| crystal | space group | case | functional | remark | result |
|---|---|---|---|---|---|
| Ca4Pd2N (calcium palladium nitride) | I4/mmm | neutral N vacancy, 35-atom simulation cell, with respect to the elemental phases | r²SCAN | - | E_form 1.83 eV |
| CaPd2PAs | I4mm | As-site Sn, 1 in every 9 substituted | AM05 | doubtful: it includes the strain energy of another functional's geometry | energy of substitution 0.50 eV |